Calculated properties

DFT-r2SCAN run on trigonal KBa2Nb3O9 [P-3m1] finished: product of λ and the phonons' mean square energy in r2SCAN, with any correction for spin-orbit coupling = 467 meV², logarithmic mean energy of the phonons that couple in r2SCAN, with any correction for spin-orbit coupling = 40.3 meV, thermodynamic critical field at 0 K = 0 mT
Eliashberg theory (on r2SCAN's linear response, with PBEsol's spin-orbit correction) run on YCuSb2 [P4/nmm] finished: product of λ and the phonons' mean square energy in r2SCAN, with any correction for spin-orbit coupling = 74 meV², logarithmic mean energy of the phonons that couple = 10.2 meV
DFT-r2SCAN run on tetragonal NdCoGa5 [P4/mmm] finished: product of λ and the phonons' mean square energy in r2SCAN, with any correction for spin-orbit coupling = 88 meV², logarithmic mean energy of the phonons that couple in r2SCAN, with any correction for spin-orbit coupling = 13.1 meV
Eliashberg theory (on r2SCAN's linear response, with PBEsol's spin-orbit correction) run on NaPt4Cd8 [I4/mmm] finished: product of λ and the phonons' mean square energy in r2SCAN, with any correction for spin-orbit coupling = 41 meV², logarithmic mean energy of the phonons that couple = 7.0 meV
DFT-r2SCAN run on NiAl3 [Pnma] finished: product of λ and the phonons' mean square energy in r2SCAN, with any correction for spin-orbit coupling = 255 meV², logarithmic mean energy of the phonons that couple in r2SCAN, with any correction for spin-orbit coupling = 23.8 meV
Eliashberg theory (on r2SCAN's linear response, with PBEsol's spin-orbit correction) run on tetragonal Hf4TaN4 [I4/m] finished: product of λ and the phonons' mean square energy in r2SCAN, with any correction for spin-orbit coupling = 754 meV², logarithmic mean energy of the phonons that couple in r2SCAN, with any correction for spin-orbit coupling = 25.4 meV
Eliashberg theory (on r2SCAN's linear response, with PBEsol's spin-orbit correction) run on orthorhombic TaGa2 [Cmcm] finished: product of λ and the phonons' mean square energy in r2SCAN, with any correction for spin-orbit coupling = 108 meV², logarithmic mean energy of the phonons that couple in r2SCAN, with any correction for spin-orbit coupling = 14.5 meV
Eliashberg theory (on r2SCAN's linear response, with PBEsol's spin-orbit correction) run on monoclinic KPt2Ge2 [C2/c] finished: product of λ and the phonons' mean square energy in r2SCAN, with any correction for spin-orbit coupling = 87 meV², logarithmic mean energy of the phonons that couple = 9.7 meV
DFT-r2SCAN run on cubic NiBe4Al [F-43m] finished: product of λ and the phonons' mean square energy in r2SCAN, with any correction for spin-orbit coupling = 774 meV², logarithmic mean energy of the phonons that couple in r2SCAN, with any correction for spin-orbit coupling = 44.2 meV
DFT-r2SCAN run on Sc4P3Se [Cmmm] finished: product of λ and the phonons' mean square energy in r2SCAN, with any correction for spin-orbit coupling = 163 meV², logarithmic mean energy of the phonons that couple in r2SCAN, with any correction for spin-orbit coupling = 27.5 meV
DFT-r2SCAN run on tetragonal CaZr2Pd9 [P4/mmm] finished: product of λ and the phonons' mean square energy in r2SCAN, with any correction for spin-orbit coupling = 39 meV², logarithmic mean energy of the phonons that couple in r2SCAN, with any correction for spin-orbit coupling = 16.4 meV
DFT-r2SCAN run on orthorhombic Sc3Ni3Zn [Cmcm] finished: product of λ and the phonons' mean square energy in r2SCAN, with any correction for spin-orbit coupling = 124 meV², logarithmic mean energy of the phonons that couple = 16.7 meV
Eliashberg theory (on r2SCAN's linear response, with PBEsol's spin-orbit correction) run on orthorhombic Th3Cu4Si4 [Immm] finished: product of λ and the phonons' mean square energy in r2SCAN, with any correction for spin-orbit coupling = 190 meV², logarithmic mean energy of the phonons that couple in r2SCAN, with any correction for spin-orbit coupling = 15.2 meV
DFT-r2SCAN run on tetragonal Ti4ZnGa5 [P4/m] finished: product of λ and the phonons' mean square energy in r2SCAN, with any correction for spin-orbit coupling = 179 meV², logarithmic mean energy of the phonons that couple in r2SCAN, with any correction for spin-orbit coupling = 20.8 meV
DFT-r2SCAN run on D88 Ti5Si3 finished: product of λ and the phonons' mean square energy in r2SCAN, with any correction for spin-orbit coupling = 199 meV², logarithmic mean energy of the phonons that couple in r2SCAN, with any correction for spin-orbit coupling = 24.0 meV
DFT-r2SCAN run on tetragonal MgZr3Zn4 [I4/mmm] finished: product of λ and the phonons' mean square energy in r2SCAN, with any correction for spin-orbit coupling = 66 meV², logarithmic mean energy of the phonons that couple in r2SCAN, with any correction for spin-orbit coupling = 13.8 meV, depairing current density without defects = 0.00 MA/cm²